According to HSE06 on r²SCAN+rVV10 geometries, wurtzite AlN with Li on 8.33% of the cation sites and Hf on 16.7% of the cation sites (stress-free, one quasi-random Al36Hf8Li4N48 cell, lowest unconstrained path found for polarization reversal in 48 formula units) (remark: not checked against measurements) has a ferroelectric switching barrier of 63.1 meV per formula unit.